Calculated properties

Formula	Space group	System	Method	Result
CdGeIn$_{2}$N$_{4}$	I$\bar{4}$2m	temperature: 300	Boltzmann equation in PET-MAD, on a structure that the potential relaxed and DFT didn't	average phonon thermal conductivity at 300 K from Boltzmann transport with an ML potential 33.54 W m-1 K-1; lattice thermal conductivity along the most conductive direction at 300 K from the Boltzmann transport equation with a machine-learned potential 34.63 W m-1 K-1; smallest principal value of the MLIP-based BTE lattice thermal conductivity tensor at 300 K 31.36 W m-1 K-1; κ$_{ph}$ anisotropy ratio (max/min, 300 K, MLFF + BTE) 1.10; isotropic average of κ$_{l}$ at 300 K in the absence of isotopic disorder (MLFF-based Boltzmann transport calculation) 35.49 W m-1 K-1; MLIP-predicted mean relative line width of the phonon modes at 300 K from the Peierls-Boltzmann equation 0.5 %
AgBr$_{4}$Na$_{3}$	Pm$\bar{3}$m	-	r2SCAN+rVV10	net magnetic moment μ 0.0 μB per atom
MnP-type VAs	Pnma	no spin	r2SCAN+rVV10	V/N 15 Å³/atom
AgPSb$_{3}$Sn$_{5}$	R3m	wavelength: 633, thickness: 10	r2SCAN, for the best-conducting or the mean polarisation	lowest plasmon energy (best-conducting or mean polarization) 14.73 eV
Sc$_{3}$Se$_{8}$	R$\bar{3}$	-	r²SCAN	calculated energy gap 0.5 eV
TiReTc	P-3m1	-	r²SCAN	V/N 15 Å³/atom
Cs$_{3}$OSbSe$_{3}$	Cmc2$_{1}$	-	r2SCAN+rVV10	V/N 36 Å³/atom
ScInSe2	R-3m	-	r2SCAN+rVV10	V/N 25 Å³/atom
O$_{7}$PVZr	P$\bar{3}$	-	GGA-PBEsol	D$_{calc}$ 2.70 g cm⁻³
AgO (argentic oxide)	P4$_{2}$/mmc	-	r2SCAN, from the Fermi surface	average plasma frequency 3.34 eV
CsGeI$_{3}$ (cesium triiodogermanate)	R3m	-	r2SCAN+rVV10	frequency of the lowest Γ-point optical mode 32 cm⁻¹; highest Γ-point phonon frequency including LO–TO splitting 169 cm⁻¹; mean polar phonon frequency 58 cm⁻¹
LiAgSb	F-43m	-	r²SCAN	V/N 22 Å³/atom
LiY2Ga	Fm-3m	-	GGA-PBEsol	V/N 23 Å³/atom
GeSb2Te4	R3m	-	r2SCAN+D4	m*$_{DOS}$,e 2.03 m0; smallest vertical gap to the next band up among states near the conduction band edge 0.00 eV; effective electron mass m$_{n}$* in the direction of lowest mass 0.19 m0; largest principal value of the conduction-band effective mass tensor 1.14 m0; energy separation to the next conduction band at the CBM 0.13 eV; hole density-of-states effective mass 0.67 m0
SrHF	Pnma	-	HSE	calculated minimum vertical gap between the valence and conduction bands 5.85 eV
PdHg4	Im-3m	-	r²SCAN	ħω_p (r²SCAN) 4.14 eV; electrical resistivity of a square nanowire 8 nm wide at 300 K (r2SCAN) 46.6 μΩ-cm; ρ$_{ph}$(77 K) from Ziman's formula with r2SCAN 6.25 μΩ-cm; r2SCAN phonon-limited TCR at 300 K 0.34 % per K; electron transport lifetime τ$_{tr}$ at 300 K (Drude model, r2SCAN) 11.0 fs; maximum-to-minimum directional resistivity ratio from the r²SCAN functional 1